Computed values

[PW6B95-D3(BJ)//ωB97X-D3(BJ)] SiClI(CH3)2 + HI → SiClI2CH3 + CH4 (gas-phase protonolysis): ΔH_rxn at 298 K = -72.6 kJ/mol